The initial uptake of tetrakis(dimethylamido)hafnium after the inhibitor butanoic acid (100 Pa; a layer with a one-molecule gap in each cell wherever it stays) on bare W(110) versus amorphous Si3N4 with surface densities of 4.3 nm⁻² NH2 and 4.3 nm⁻² NH (gas-phase precursor at a pressure of 10 Pa) was studied in transition-state theory on optB88-vdW//r2SCAN+rVV10 (no better than guessing on published processes) (remark: r2SCAN+rVV10 missed its lab check on sticking probabilities; first steps on ideal surfaces, not a film's selectivity; one patch of a glass that a learned potential made; the slab has a lower form; this approach missed its lab check on selectivity; uptake on Si3N4 is rough; uptake on W(110) is rough), where its log10 of the uptake rate ratio of W(110) to Si3N4 at 150 °C equals 24.1, its log10 of the uptake rate ratio of W(110) to Si3N4 at 250 °C equals 21.3 and its log10 of the uptake rate ratio of W(110) to Si3N4 at 350 °C equals 18.2.